Ta3Nb2Mo (Cmmm) by MACE-MPA-0 (machine-learned potential) => bulk modulus 199 GPa
In₂NiCu (P4/mmm), on the lattice of Mg2NiCu by PBEsol => phonon-limited resistivity at 300 K 6.8 μΩ cm
Sr₂Fe₂OSe₂F₂ (I4/mmm), at 12 GPa by LDA => density of states within about 0.2 eV of the Fermi level 0.646 states/eV per atom, spin polarisation near the Fermi level -21.24 %, largest spin moment on one atom 2.653 μB
CaMnSn (P4/nmm) by HSE06 => computed band gap 0.44 eV